Computed values

r²SCAN predicts that carbon interstitial at the Lomer edge dislocation in Si in Fd-3m, #227 (Burgers vector 1/2⟨110⟩, line along ⟨110⟩, glide plane (001), core structure: 5/7 ring, one defect per 15.4 Å of line) (remark: the crystal between the cell's cores is strongly sheared) has a C nearest-neighbour distance at the dislocation core (q = 0) of 1.76 Å, a Löwdin charge on C at the dislocation core in charge state 0 of -0.99 e, a core-centre distance of the minimum-energy site, charge 0 of 6.3 Å and an excess Voronoi volume of its most stable site in the clean dislocation core, for charge state 0 of -1.1 %.
harmonic transition-state theory on r2SCAN+rVV10//rev-vdW-DF2 gives the reaction SiO* → O* + Si* on Mo/Si-terminated tetragonal MoSi2(110) (remark: the same calculation in rev-vdW-DF2 missed its lab check on barriers) a base-10 logarithm of the forward reaction rate constant in s⁻¹ at 200 °C of 9.9, a base-10 logarithm of the forward reaction rate constant in s⁻¹ at 300 °C of 10.4, a base-10 logarithm of the forward reaction rate constant in s⁻¹ at 400 °C of 10.7, a log10 of the reverse reaction rate per site in s⁻¹ at unit coverages and 300 °C of 5.0 and a log₁₀ of the surface reaction probability per collision from the gas phase at 300 °C of 0.0.
r²SCAN predicts that monoclinic HfO<sub>2</sub> with a (-301) twin boundary (remark: a lower structure may exist) has a distance of closest approach between Hf atoms of 3.14 Å, a shortest Hf–O separation of 1.96 Å and a distance of closest approach between O atoms of 2.43 Å.
r2SCAN with spin–orbit coupling + Boltzmann transport with a constant mean free path gives Sr<sub>2</sub>LiGe<sub>3</sub> in Pnnm, #58 (r2SCAN-optimized geometry with lattice parameters c < a < b) (remark: the same calculation in r2SCAN missed its lab check; so anisotropic that a polycrystal's value can lie far from the mean; numerically unsure, as it hardly conducts in one direction) a n<sub>H</sub>(295 K) from the magnitude of the mean Hall coefficient of 0.398 ×10²² cm⁻³.
r²SCAN predicts that an O atom (of a hydroxyl; neighbours Zn at 2.05 Å (which has 5 O), In at 2.22 Å (6 O), In at 2.25 Å (6 O); H at 0.967 Å; 0.97 Å from the defect) at interstitial H (charge +1; as a hydroxyl; nearest metals Zn at 2.6 Å, In at 2.7 Å, In at 2.8 Å, Ga at 3.2 Å and Ga at 3.2 Å) in amorphous InGaZnO4 of low density (5.53 g/cm³) (remark: such values missed their lab check; a learned potential made the glass; includes a lasting rearrangement of the glass) has a ¹⁷O C_Q of -6.55 MHz and a quadrupole asymmetry parameter η of 0.22.
rev-vdW-DF2 gives the band of the antisymmetric Mo-Cl stretch of Cl bonded to Mo (the higher in wavenumber of 2 such; one mode per cell) at the reacting site before the step O-MoCl4* + NH3 → O-MoCl3(NH2)* + HCl (earlier: MoCl5 binds at O-H and loses Cl as HCl) on α-cristobalite SiO<sub>2</sub>(101) with a single-silanol density of 4.9 nm⁻² (cell area 1.6 nm²) a mean bond distance of the stretching bonds of 2.254 Å.
RPBE gives a single Pt adatom on Ni(110) a shortest adatom–Ni bond length at the global-minimum site of 2.52 Å, a h<sub>ad</sub> at the global-minimum site (zero at the clean surface's outermost atom) of 1.33 Å, a Bader charge q in the most favorable site of -0.52 e and an adatom local spin magnetic moment, magnitude, by Hirshfeld analysis at the energetically most favourable site of 0.42 Bohr magnetons.
HSE gives a C<sub>Ge</sub> center in ordered GeSe<sub>0.75</sub>S<sub>0.25</sub> in P-1, #2 (atomically ordered alloy, substitution at the 2i Wyckoff site, 3 neighbouring Se atoms, average site–Se distance 2.55 Å) (remark: a charge may not be stable) a maximum stable charge state of 2 e.
r²SCAN predicts that an O atom (bonded to 2 In and 2 Zn; 2.97 Å from the defect) at interstitial H (charge +1; as a hydroxyl; nearest metals Zn at 2.2 Å, In at 2.5 Å, In at 2.6 Å, In at 2.7 Å and In at 2.9 Å) in amorphous In-Ga-Zn oxide (In:Ga:Zn = 10:1:1) (remark: not checked against measurements; a learned potential made the glass; without the cell's charged background, about 0.2 eV higher per unit of positive charge; with the core hole its sign may differ) has an O 1s BE shift (initial state only) vs. mean O BE of the defect-free film of -0.21 eV and a defect-induced initial-state shift in the O 1s binding energy of the same atom of 0.06 eV.
HSE predicts that an N dangling bond (back-bonded to two Si atoms) with added H near the Si<sub>3</sub>N<sub>4</sub>/Si(001) interface (z = 0.6 Å into amorphous Si<sub>3</sub>N<sub>4</sub>, with z = 0 at interface 2) (remark: one site in one model; a lower structure may be missing; not checked against measurements) has an energy change on passivation, with atoms exchanged with H<sub>2</sub> molecules and the Fermi level at the centre of the silicon band gap (negative if energy is released) of -1.07 eV.
RPBE//rev-vdW-DF2 gives the reaction Rh(Me-amd)(CO)2(g) + N2H4(g) → Rh(s) + 4 HCN(g) + 2 CO(g) + 9/2 H2(g) (Me-amd: N,N'-dimethylacetamidinate) (remark: this method missed its lab check, putting depositions too far uphill) a ZPE-uncorrected reaction energy (electronic energies only) of 6.41 eV, a reaction Gibbs energy at 200 °C with all gaseous species at partial pressures of 1 bar of -0.51 eV, a reaction Gibbs energy at 300 °C with all gaseous species at partial pressures of 1 bar of -1.67 eV and a reaction Gibbs energy at 400 °C with all gaseous species at partial pressures of 1 bar of -2.84 eV.
LAK on r2SCAN geometries predicts that a Zn atom (bonded to 4 O at 1.94 to 1.99 Å) in amorphous oxide with a metal composition of In:Ga:Zn = 1:3:6 (quenched structure 1, no defects) (remark: such values missed their lab check; a learned potential made the glass; the sign means little, as η is near 1) has a ⁶⁷Zn quadrupole coupling C_Q (eQV_zz/h) of -14.7 MHz.